Formula  Symmetry  Functional  Remark  Top optical phonon [cm-1]
NaAgHgGeSSe3  P1  DFT (r2SCAN)  without LO-TO splitting  364